Calculated properties

We ran HSE06 hybrid DFT on the (100) surface of Na$_{3}$VBr$_{6}$ (space group C2, #5) (13.4 Å slab) (remark: doubtful: this k-mesh is coarse for a metal) and found that its conduction band minimum below the vacuum level is 4.97 eV.
We ran DFT (PBEsol) on the (001) surface of CsAgBr$_{2}$ (space group P4/nmm, #129) (10.1 Å slab) and found that its conduction band minimum below the vacuum level is 3.14 eV.
We ran DFT (PBEsol) on the (010) surface of BeZnTe$_{2}$ (space group Cm, #8) (8.2 Å slab) and found that its conduction band minimum below the vacuum level is 3.42 eV.
When an atomically thin sheet of GaS (space group C2/m, #12) (1L nanosheet) is calculated with DFT-LDA, the conduction band minimum below the vacuum level is 3.89 eV.